ordered Cr3Sn0.75Si0.25 in No. 202; HISS; volume: 12.4 Å³/atom